When an O atom (bonded to 2 Ga and 2 Zn at 1.88 to 2.08 Å) in amorphous InGaZnO4 of low density (5.24 g/cm³) (defect-free, quenched sample 8) is calculated with DFT-r2SCAN (remark: such values missed their lab check; a learned potential made the glass), the ¹⁷O quadrupole coupling constant (C_Q) is -2.88 MHz and the asymmetry parameter η of the electric field gradient tensor is 0.41.